First-principles data

[PBEsol] potassium lithium arsenide (KLi2As) in R-3m, selenium-for-arsenic substitution (SeAs), 1 in 16 (remark: doubtful): total magnetic moment per cell = 0.000 Bohr magnetons, max. atomic spin moment m_s = 0.000 Bohr magnetons
[r²SCAN] stannite Cu2FeSnS4, zinc-for-copper substitution (ZnCu), 1 in 8 (remark: not the ground state): total magnetic moment per cell = 15.04 Bohr magnetons, max. atomic spin moment m_s = 3.258 Bohr magnetons